{"formula": "(101) surface of α-cristobalite SiO2 with a single-silanol density of 4.9 nm⁻²", "case": "surface O atom (bonded to H and Si, and to Al of the adsorbate; donating an H bond to O; 0.1 Å below the adsorbate-free surface's top heavy atom) beside the adsorbed product of the step O-H* + AlEt3 → O-AlEt2* + C2H6, at a coverage of 0.61/nm²", "xc": "r2SCAN+rVV10", "remark": "the product may have lower forms", "d(O–H) [Å]": 0.98, "d(O–Si) [Å]": 1.68, "bond length between surface O and adsorbate Al [Å]": 2.01, "donated H-bond length (H···O) [Å]": 2.20}